DFT results

SevenNet-l3i5 (machine-learned potential) run on Ti4MnMoNi2 (P4/mmm) (remark: without LO-TO splitting) finished: ω_max(Γ) = 258 cm⁻¹